Calculations on GaScO3 [R-3] with revPBE yield a calculated VBM–CBM gap of 4.4 eV.